| Formula | Symmetry | System | Functional | Remark | Result |
|---|---|---|---|---|---|
| La2NiAlO6 (lanthanum nickel aluminum oxide) | R-3, no. 148 | - | HSE12 | - | largest local spin magnetic moment μ_spin 1.281 μB |
| FeWO4Cl | Pmmn | spins parallel | DFT-LDA | - | largest local spin magnetic moment μ_spin 3.839 μB |
| CsMnFeCl6 | P312 | - | HSE12s | not the ground state | largest local spin magnetic moment μ_spin 4.659 μB |
| CoCaS2O8 | C2/m, no. 12 | spins 120° spiral | GGA-PBEsol | - | largest local spin magnetic moment μ_spin 2.603 μB; ΔE with respect to the parallel-spin start -6.468 meV per Co atom |
| SrAcFeO4 (strontium actinium iron oxide) | I4mm, no. 107 | spins up-up-down | HSE | - | largest local spin magnetic moment μ_spin 4.129 μB |
| RbCrVCl6 | P-31m | - | HSE | doubtful: the run may have ended in a false, metastable or unconverged electronic or spin state | largest local spin magnetic moment μ_spin 3.157 μB |
| ordered CrSeCl0.5I0.5 | Pmm2, no. 25 | +3% biaxial strain in the (001) plane | MVS | - | largest local spin magnetic moment μ_spin 3.304 μB |
| Cs2UI6 (cesium uranium iodide) | P-3m1, no. 164 | - | PBEsol+U | - | largest local spin magnetic moment μ_spin 2.010 μB |